Simulation summary

crystal, system, method, remark, result
SiH4 adsorbed on Mo(110) precovered with 4.5 N(CH3)2 per nm², 1.12 nm² cell, r²SCAN+rVV10//rev-vdW-DF2, "the same calculation in rev-vdW-DF2 missed its lab check on clean surfaces; the layer rearranges into a higher form than its reference, and a lower one may exist; an adsorbed state may be short-lived; it may split as it lands", "surface binding energy of the adsorbate, E_b (negative if bound) -1.29 eV; change in adsorption energy relative to the clean surface (positive = weaker binding) 1.50 eV"
breakdown of CH3CH(CH2)NC(CH3)NC(CH2)CH3 already adsorbed on copper (111) into CH3C(CH2)NC(CH3)N* and CH3CHCH2*, -, rev-vdW-DF2, this method missed its lab check, activation energy (E_a) relative to the adsorbed reactant state 1.22 eV
gas-phase dissociative ionization e⁻ + InMeF2 → InF2⁺ + CH3 + 2 e⁻, -, ωB97M-V//ωB97X-D3(BJ), not checked against measurements, 0 K thermochemical threshold energy 11.74 eV
the aqueous cleavage of the Si-N bond of Si(OH)3-NHSi(OH)3 (a cluster model of silicon nitride) by water, "3 further explicit waters, in pure water, associative path", ωB97M-V/C-PCM//B3LYP-D4, this method missed its lab check; ωB97M-V's Si-N barriers are far below those from measured etch rates, maximum Gibbs energy rise from the reactants or any minimum to a later transition state at 25 °C 82.6 kJ/mol; log10 of the pseudo-first-order Eyring rate constant per bond in s⁻¹ at 25 °C in pure water -1.7
H/Si(110) at a coverage of one H on every top-layer Si atom, "etch step (*Si)(*SiH)2SiH + HBr(g) → (*SiH)2SiHBr + *SiH (HBr breaking the Si-Si back bond), 1.25 nm² surface cell", RPBE//r²SCAN+rVV10, not checked against measurements, energy change on adsorption of the intact reactant (negative if bound) 0.05 eV; reaction energy ΔE_r (product relative to isolated reactants) 0.02 eV
aqueous [WO(O2)3]²⁻ ion, "roughly pentagonal bipyramidal, singlet, ligand bound by 6 O; ligand, in any protonation state: peroxide", B3LYP-D4/C-PCM with no outer waters, -, highest normal-mode frequency (harmonic) 922 1/cm
oxygen substituting for boron next to an adsorbed hydrogen atom in suspended monolayer h-BN, -, dielectric-dependent range-separated hybrid r²SCAN, the same atoms are lower as another defect; the conduction band edge is a weakly bound state; such values missed their lab check, donor ionization energy (+/0) 6.90 eV; E_c − ε(0/-) 2.50 eV
SiO2/Si(001) interface, O atom (bonded to 2 Si at 1.60 to 1.62 Å with an angle of 143°; 3.8 Å from the defect's centre; 0.1 Å into the Si from the interface) at N on Si's site with added H (charge 0; 3.5 Å into the Si from the interface) in a stack, PBEsol ΔSCF on HSE06 geometries, atoms' shifts narrowly missed their lab check; one small model of the interface; includes this model's interface dipole, "core-level shift (CLS) of O 1s from its mean binding energy inside the pristine (defect-free) amorphous SiO2 -1.03 eV; initial-state contribution to the O 1s core-level shift relative to the mean line position inside defect-free amorphous SiO2 -0.18 eV; O 1s final-state shift, referenced to the mean peak position in the interior of the pristine amorphous SiO2 -0.85 eV"